r2SCAN + transition-state theory with a kT/h prefactor run on unsaturated bond on a Si atom bonded to three other Si atoms, close to the interface of HfSiO4 on Si(001), 0.5 Å into the Si from interface 2, the lower (001) face of Si against HfSiO4, total charge 0, reaction: Si-H → H in one of that atom's back bonds (remark: one path at one site in one model; the same calculation in HSE06 missed its lab check) finished: log10 of the zero-point-corrected forward rate per second (at 125 °C) = -6.4, log10 of the zero-point-corrected forward rate per second (at 400 °C) = 1.7
HSE06 + transition-state theory with a kT/h prefactor run on trivalent silicon defect bonded to three carbon atoms near the interface of SiO2 on the polar faces of 4H-SiC, 0.8 Å into the 4H-SiC from interface 1, the Si face, (0001), of 4H-SiC against SiO2, total charge 0, reaction: Si-F + H2O → Si-OH + HF (remark: one path at one site in one model; the bonds that change differ from those named; not checked against measurements) finished: log10 of the zero-point-corrected forward rate per second (at 125 °C) = -20.0, log10 of the zero-point-corrected forward rate per second (at 400 °C) = -6.3, log10 of the zero-point-corrected reverse rate per second (at 125 °C) = -15.4, log10 of the zero-point-corrected reverse rate per second (at 400 °C) = -3.6
RPBE + transition-state theory with a kT/h prefactor run on regular Zr-O bonding site near the all-amorphous interface of ZrO2 on Al2O3, 1.3 Å into the amorphous ZrO2 from interface 1, total charge 0, reaction: Zr-O + H2 → Zr-H + H-O (remark: one path at one site in one model; not checked against measurements) finished: log10 of the zero-point-corrected forward rate per second (at 125 °C) = 9.3, log10 of the zero-point-corrected forward rate per second (at 400 °C) = 11.0, log10 of the zero-point-corrected reverse rate per second (at 125 °C) = 5.6, log10 of the zero-point-corrected reverse rate per second (at 400 °C) = 8.8
r2SCAN + transition-state theory with a kT/h prefactor run on normal Si–O bond near the interface of SiO2 with the polar faces of Al0.25Ga0.75N, 1.6 Å into the amorphous SiO2 from interface 1, the metal face, (0001), of Al0.25Ga0.75N against SiO2, total charge 0, reaction: Si-O + H2O → Si-OH + H-O (remark: one path at one site in one model; may include a change elsewhere in the stack; not checked against measurements) finished: log10 of the zero-point-corrected forward rate per second (at 125 °C) = -10.5, log10 of the zero-point-corrected forward rate per second (at 400 °C) = -0.7, log10 of the zero-point-corrected reverse rate per second (at 125 °C) = -25.9, log10 of the zero-point-corrected reverse rate per second (at 400 °C) = -9.8
HSE06 + transition-state theory with a kT/h prefactor run on regular Si-O bond adjacent to the SiO2/Si(001) interface, 0.7 Å into the amorphous SiO2 from interface 1, total charge 0, reaction: Si-O + NH3 → Si-NH2 + H-O (remark: one path at one site in one model; the bonds that change differ from those named; not checked against measurements) finished: log10 of the zero-point-corrected forward rate per second (at 125 °C) = -17.3, log10 of the zero-point-corrected forward rate per second (at 400 °C) = -4.8, log10 of the zero-point-corrected reverse rate per second (at 125 °C) = 4.0, log10 of the zero-point-corrected reverse rate per second (at 400 °C) = 7.8
LC-ωPBE + transition-state theory with a kT/h prefactor run on Ge DB (Si3≡Ge•) near the relaxed-Si0.75Ge0.25(001)/SiO2 interface, 0.5 Å into the Si0.75Ge0.25 from interface 2, total charge 0, reaction: Ge• + HCl → Ge-Cl + H (remark: one path at one site in one model; the released atom ends up bonded, not free; not checked against measurements) finished: log10 of the zero-point-corrected forward rate per second (at 125 °C) = -1.8, log10 of the zero-point-corrected forward rate per second (at 400 °C) = 4.5, log10 of the zero-point-corrected reverse rate per second (at 125 °C) = 0.6, log10 of the zero-point-corrected reverse rate per second (at 400 °C) = 5.9
HISS + transition-state theory with a kT/h prefactor run on O vacancy near the interface of amorphous Al2O3 on single-layer MoS2, 6.2 Å into the amorphous Al2O3 from interface 1, total charge +1, reaction: H in the O vacancy → the vacancy + H on a nearby anion (remark: one path at one site in one model; may include a change elsewhere in the stack; not checked against measurements) finished: log10 of the zero-point-corrected forward rate per second (at 125 °C) = -29.0, log10 of the zero-point-corrected forward rate per second (at 400 °C) = -11.6, log10 of the zero-point-corrected reverse rate per second (at 125 °C) = 3.8, log10 of the zero-point-corrected reverse rate per second (at 400 °C) = 7.7
r2SCAN+rVV10 + transition-state theory with a kT/h prefactor run on O vacancy near the interface of SiO2 on Si0.5Ge0.5(001) at the in-plane lattice constant of Si, 5.7 Å into the amorphous SiO2 from interface 1, total charge 0, reaction: Si-Si + HF → Si-F + H-Si (remark: one path at one site in one model; the reactants have a lower arrangement; not checked against measurements) finished: log10 of the zero-point-corrected forward rate per second (at 125 °C) = -0.8, log10 of the zero-point-corrected forward rate per second (at 400 °C) = 5.0
HISS + transition-state theory with a kT/h prefactor run on a regular O atom near the interface of amorphous HfO2 on amorphous InGaZnO4, 5.6 Å into the amorphous HfO2 from interface 2, total charge +1, reaction: O-H → H on another O, sought towards the channel's middle (remark: one path at one site in one model; not checked against measurements) finished: log10 of the zero-point-corrected forward rate per second (at 125 °C) = -1.4, log10 of the zero-point-corrected forward rate per second (at 400 °C) = 4.7, log10 of the zero-point-corrected reverse rate per second (at 125 °C) = -6.7, log10 of the zero-point-corrected reverse rate per second (at 400 °C) = 1.5
HSE06 + transition-state theory with a kT/h prefactor run on N vacancy near the Si3N4/polar-Al0.25Ga0.75N interfaces, 5.8 Å into the Al0.25Ga0.75N from interface 2, the N face, (000-1), of Al0.25Ga0.75N against Si3N4, total charge +2, reaction: H in the N vacancy → the vacancy + H on a nearby anion (remark: one path at one site in one model; not checked against measurements) finished: log10 of the zero-point-corrected forward rate per second (at 125 °C) = -15.1, log10 of the zero-point-corrected forward rate per second (at 400 °C) = -3.4
HISS + transition-state theory with a kT/h prefactor run on N dangling bond bonded to two Si, close to the interface of Si3N4 on (001) Si, 3.0 Å into the amorphous Si3N4 from interface 1, total charge 0, reaction: N-H → bare N + H on a nearby anion (remark: one path at one site in one model; not checked against measurements) finished: log10 of the zero-point-corrected forward rate per second (at 125 °C) = -12.7, log10 of the zero-point-corrected forward rate per second (at 400 °C) = -2.0, log10 of the zero-point-corrected reverse rate per second (at 125 °C) = -0.6, log10 of the zero-point-corrected reverse rate per second (at 400 °C) = 5.2
HISS + transition-state theory with a kT/h prefactor run on Ge-centred dangling bond with Si₂Ge back-bonds near the SiO2/Si0.25Ge0.75(001) interface with Si0.25Ge0.75 at its own relaxed lattice constant, 0.9 Å into the Si0.25Ge0.75 from interface 1, total charge 0, reaction: Ge-H + H′2 → Ge-H′ + HH′ (remark: one path at one site in one model; the same calculation in HSE06 missed its lab check) finished: log10 of the zero-point-corrected forward rate per second (at 125 °C) = -27.5, log10 of the zero-point-corrected forward rate per second (at 400 °C) = -10.7
r2SCAN + transition-state theory with a kT/h prefactor run on Si dangling bond backed by two Si and one Ge near the interface of the HfO2/SiO2 stack on Si0.5Ge0.5(001) strained to Si, 0.6 Å into the Si0.5Ge0.5 from interface 4, the lower (001) face of Si0.5Ge0.5 against SiO2, total charge +1, reaction: Si-H + H on an anion → bare Si + H2 (remark: one path at one site in one model; the reactants have a lower arrangement; the same calculation in HSE06 missed its lab check) finished: log10 of the zero-point-corrected forward rate per second (at 125 °C) = 0.9, log10 of the zero-point-corrected forward rate per second (at 400 °C) = 6.0
r2SCAN+rVV10 + transition-state theory with a kT/h prefactor run on regular aluminum–oxygen bond near the interface of Al2O3 on As-terminated In0.5Ga0.5As(001), 1.7 Å into the amorphous Al2O3 from interface 1, the upper As-terminated (001) face of In0.5Ga0.5As against Al2O3, total charge 0, reaction: Al-O + H2 → Al-H + H-O (remark: one path at one site in one model; may include a change elsewhere in the stack; not checked against measurements) finished: log10 of the zero-point-corrected forward rate per second (at 125 °C) = 1.0, log10 of the zero-point-corrected forward rate per second (at 400 °C) = 6.1, log10 of the zero-point-corrected reverse rate per second (at 125 °C) = -4.6, log10 of the zero-point-corrected reverse rate per second (at 400 °C) = 2.8
r2SCAN+rVV10 + transition-state theory with a kT/h prefactor run on O vacancy near the SiO2/polar-GaN interfaces, 5.5 Å into the amorphous SiO2 from interface 2, the N face, (000-1), of GaN against SiO2, total charge 0, reaction: Si-Si + H2 → Si-H + H-Si (remark: one path at one site in one model; may include a change elsewhere in the stack; not checked against measurements) finished: log10 of the zero-point-corrected forward rate per second (at 125 °C) = -11.4, log10 of the zero-point-corrected forward rate per second (at 400 °C) = -1.2, log10 of the zero-point-corrected reverse rate per second (at 125 °C) = -26.1, log10 of the zero-point-corrected reverse rate per second (at 400 °C) = -9.9
RPBE + transition-state theory with a kT/h prefactor run on unsaturated Si bond (backing atoms Ge, Ge, O) in the vicinity of the boundary between HfO2/SiO2 and Si0.75Ge0.25(001) constrained to the Si in-plane lattice parameter, 0.4 Å into the Si0.75Ge0.25 from interface 4, the lower (001) face of Si0.75Ge0.25 against SiO2, total charge 0, reaction: Si-H + H2S → Si-SH + H2 (remark: one path at one site in one model; not checked against measurements) finished: log10 of the zero-point-corrected forward rate per second (at 125 °C) = -3.9, log10 of the zero-point-corrected forward rate per second (at 400 °C) = 3.2
RPBE + transition-state theory with a kT/h prefactor run on Si DB with Si_2O backbonding near the Al2O3/Si(001) interface, 0.6 Å into the Si from interface 1, the upper (001) face of Si against Al2O3, total charge 0, reaction: Si-H + NH3 → Si-NH2 + H2 (remark: one path at one site in one model; the bonds that change differ from those named; not checked against measurements) finished: log10 of the zero-point-corrected forward rate per second (at 125 °C) = 2.6, log10 of the zero-point-corrected forward rate per second (at 400 °C) = 7.1
r2SCAN + transition-state theory with a kT/h prefactor run on threefold-coordinated In atom (two P neighbors, one O neighbor, one dangling bond) near the Al2O3/In-terminated InP(001) interface, 0.4 Å into the InP from interface 2, the lower cation-terminated (001) face of InP against Al2O3, total charge +1, reaction: In-H + H on an anion → bare In + H2 (remark: one path at one site in one model; not checked against measurements) finished: log10 of the zero-point-corrected forward rate per second (at 125 °C) = 5.5, log10 of the zero-point-corrected forward rate per second (at 400 °C) = 8.8, log10 of the zero-point-corrected reverse rate per second (at 125 °C) = 8.8, log10 of the zero-point-corrected reverse rate per second (at 400 °C) = 10.7
HSE06 + transition-state theory with a kT/h prefactor run on regular Ge-O bond adjacent to the GeO2/Ge(001) interface, 1.4 Å into the amorphous GeO2 from interface 1, total charge 0, reaction: among the atoms of Ge-O + H2O, a step that breaks Ge-O and O-H and forms Ge-O and O-H (remark: one path at one site in one model; a more direct path may be much lower; more than one step, with one saddle converged; not checked against measurements) finished: log10 of the zero-point-corrected forward rate per second (at 125 °C) = 5.9, log10 of the zero-point-corrected forward rate per second (at 400 °C) = 9.0, log10 of the zero-point-corrected reverse rate per second (at 125 °C) = 9.7, log10 of the zero-point-corrected reverse rate per second (at 400 °C) = 11.2
HSE06 + transition-state theory with a kT/h prefactor run on regular Si-O bonding site near the all-amorphous interface of Hf0.5Zr0.5O2 on SiO2, 1.5 Å into the amorphous SiO2 from interface 1, total charge 0, reaction: Si-O + H2 → Si-H + H-O (remark: one path at one site in one model; not checked against measurements) finished: log10 of the zero-point-corrected forward rate per second (at 125 °C) = 4.1, log10 of the zero-point-corrected forward rate per second (at 400 °C) = 7.9, log10 of the zero-point-corrected reverse rate per second (at 125 °C) = 1.9, log10 of the zero-point-corrected reverse rate per second (at 400 °C) = 6.6
r2SCAN+rVV10 + transition-state theory with a kT/h prefactor run on regular bond between Al and Sn near the interface of amorphous Al2O3 on (001) SnO, 0.7 Å into the SnO from interface 1, total charge 0, reaction: Al-Sn + NH3 → Al-NH2 + H-Sn (remark: one path at one site in one model; may include a change elsewhere in the stack; not checked against measurements) finished: log10 of the zero-point-corrected forward rate per second (at 125 °C) = -20.4, log10 of the zero-point-corrected forward rate per second (at 400 °C) = -6.6, log10 of the zero-point-corrected reverse rate per second (at 125 °C) = -7.1, log10 of the zero-point-corrected reverse rate per second (at 400 °C) = 1.3